DFT results

PBEsol at r2SCAN's lattice gives Si on Hf's site next to Si on Hf's site in monoclinic HfO2 (P21/c) (charge 0, C1 symmetry) an average distance to 3 neighbouring O atoms from the defect Si whose closest O is nearer of 1.676 Å and an average Si–O bond length (3 bonds) for the defect Si atom farther from its nearest O of 1.765 Å.